Crystal, Theory, Remark, "Log10 of the forward rate constant in s⁻¹ (200 °C, per site at unit coverages)", "Log10 of the forward rate constant in s⁻¹ (300 °C, per site at unit coverages)", "Log10 of the forward rate constant in s⁻¹ (400 °C, per site at unit coverages)", "Log10 of the backward rate constant in s⁻¹ (300 °C, per site at unit coverages)"
conversion of surface-bound WCl5 and AlH3 into surface-bound AlH3Cl and WCl4 on W(110), harmonic transition-state theory on r2SCAN+rVV10//rev-vdW-DF2, "the same calculation in rev-vdW-DF2 missed its lab check on barriers; the barrier may be far too high, as the path may not begin at the reactant's lowest pose; only an estimate, as no saddle converged", 0.1, 2.3, 3.9, -5.6